| Compound | Space group | Case | Functional | Remark | Result |
|---|---|---|---|---|---|
| Zn3SnHg2S6 | P1 | - | GGA-PBEsol | without LO-TO splitting | highest Γ-point phonon frequency 325 1/cm |
| trigonal Hf₂C | P3̄m1 | lattice fixed to that of Ta₂C | WC | - | theoretical energy band gap 0.00 eV |
| tetragonal Ni₉Co₂Cr | P4/mmm | - | MEAM (force field) | - | bulk modulus B 193 GPa |
| tetragonal Sn₂AgCa | P4/nmm | - | vdW-DF-cx | - | formation enthalpy -0.42 eV per atom |
| Mg3Cu2Zn2P4 | P-3m1 | -0.8% uniaxial strain along [11-20] | r²SCAN | - | cell volume per atom 16.2 Å³ per atom |
| FeCo4Pd2Pt3 | Pmm2 | at 10 GPa | vdW-DF2 | - | total magnetic moment per atom 1.14 μB per atom |
| Ge6SSe4Te | Cm | at 4.5 GPa | HSE | - | theoretical energy band gap 0.39 eV |
| tetragonal SnPtRhSc | I4̄m2 | - | WC | - | average electron speed at the Fermi level 2.820 10⁵ m/s |
| orthorhombic AlZnY | Imm2 | - | HSE | - | theoretical energy band gap 0.00 eV |
| HfAgF6 | R-3 | - | SevenNet-0 (machine-learned potential) | - | C11 8.95 GPa; C12 4.38 GPa; C13 7.94 GPa; C33 28.94 GPa; C44 -0.12 GPa |
| monoclinic C₃H₉ISn | P2₁/m | under 4.5 GPa pressure | PET-OMAD-S+D3(BJ) (machine-learned potential) | doubtful: the cells may differ in a second way, such as a distortion that only some of them made, so their differences needn't come from the stated change | lowest Γ-point phonon frequency excluding acoustic modes (imaginary reported as negative) -158.6 1/cm |
| orthorhombic ordered HgSnS₀.₅Te₁.₅ | Pmmm | - | r²SCAN | - | theoretical energy band gap 0.00 eV |